Calculated properties

Calculations on BaSr2FeO5 in Immm with r²SCAN yield a net magnetic moment μ of 0.00 μ_B/atom.

With r2SCAN+U, we obtain for monoclinic Mn2VSbO6 in No. 14 a net magnetic moment μ of 0.00 μ_B/atom.

With r2SCAN+U, we obtain for cubic Co4B6O13 in No. 217 a net magnetic moment μ of 0.00 μ_B/atom.

With r²SCAN, we obtain for PdAs2O6 in P-31m a net magnetic moment μ of 0.00 μ_B/atom.